{"compound": "ZrAl₂Si", "space_group": "I-4m2, No. 119", "system": "(112) surface", "method": "RPBE", "remark": "on (112), next to Al and Zr", "dissociation barrier of adsorbed H₂ (RPBE) [eV]": 0.33, "transition-state energy ETS for dissociative adsorption of H₂ with the RPBE functional [eV]": -0.01, "DFT-RPBE energy of side-by-side H₂ dissociation products [eV]": -0.72}
{"compound": "Pd8Au2Al", "space_group": "C2/m", "system": "(51-1) surface", "method": "RPBE", "remark": "on (51−1), next to Pd", "dissociation barrier of adsorbed H₂ (RPBE) [eV]": 0.06, "transition-state energy ETS for dissociative adsorption of H₂ with the RPBE functional [eV]": -0.03}
{"compound": "Mg₂Pd₅Cu", "space_group": "Pbam, No. 55", "system": "(201) surface", "method": "RPBE", "remark": "on (201), next to Pd", "dissociation barrier of adsorbed H₂ (RPBE) [eV]": 0.05, "transition-state energy ETS for dissociative adsorption of H₂ with the RPBE functional [eV]": -0.06}